Calculated properties

According to r2SCAN, In2Ga2N3As [Pmm2] (+3.6% biaxial strain parallel to (010), zero out-of-plane strain) (remark: without LO-TO splitting) has a top zone-centre optical mode of 515 cm-1. At the HSE06 level, MnFeB2 [Amm2] (biaxial ε_∥ = +4.5%, (001) plane) shows a D(E) averaged from about 0.2 eV below to about 0.2 eV above E_F of 0.269 states/eV per atom, a DOS spin polarization near E_F of -10.42 %, a largest local magnetic moment (spin contribution) of 3.270 μ_B, a strain-induced change in total energy of 43.92 meV per atom and an average in-plane normal stress (+ tensile, − compressive) of 16.28 GPa. At the r2SCAN level, Mg3HgS4 [P-43m] shows an average lattice thermal conductivity at room temperature of 5.662 W/m·K and a mean phonon thermal conductivity κ_ph at room temperature, excluding phonon-isotope scattering of 5.791 W/m·K. At the r2SCAN level, InAl2N3 [P3m1] (at a pressure of 4.5 GPa) shows a frequency of the lowest Γ-point optical mode (negative values denote imaginary frequencies) of 109.3 cm-1, an average lattice thermal conductivity at room temperature of 93.95 W/m·K, a κ_L (⊥ c, 300 K) of 116.7 W/m·K, a lattice thermal conductivity in the c direction at room temperature of 48.57 W/m·K and a mean phonon thermal conductivity κ_ph at room temperature, excluding phonon-isotope scattering of 94.58 W/m·K. According to RS-DDH, B5N4As [I-4] has a calculated minimum direct band gap of 4.821 eV. At the HISS level, In3Ga2As4Sb [R3m] (at a pressure of 1.5 GPa) shows a mean atomic volume of 26.3 Å3/atom. At the PBEsol level, DyWO4 [Cmmm] shows a DOS spin polarization near E_F of -99.55 % and a largest local magnetic moment (spin contribution) of 4.720 μ_B. According to SevenNet-0 (machine-learned potential), AgCuCdSiSe4 [I-4] (+2.4% strain applied along the [110] axis) has a frequency of the lowest Γ-point optical mode (negative values denote imaginary frequencies) of 35.37 cm-1.